First-principles data

Si4H, isolated sheet, with F for the outermost H | DFT-PBEsol | conduction band minimum below the vacuum level 5.91 eV
GeSiO4 (I41md), (110) surface, 4.3 Å film | DFT-PBEsol | ionization energy 8.69 eV